Formula & Space group & Case & Theory & Remark & Interatomic distance of the most elongated Ru-Si neighbor pair at 22.5% strain in tension [Å] & Interatomic distance of the most elongated Ru-Si neighbor pair at 25% strain in tension [Å] & Interatomic distance of the most elongated Ru-Si neighbor pair at 27.5% strain in tension [Å] & Interatomic distance of the most elongated Ru-Si neighbor pair at 30% strain in tension [Å] \\
\hline
ruthenium monosilicide & Pm$\bar{3}$m, #221 & under uniaxial tension along [221], all other stress components relaxed & r2SCAN & past the first instability in r2SCAN & 3.111 & 3.179 & 3.248 & 3.315 \\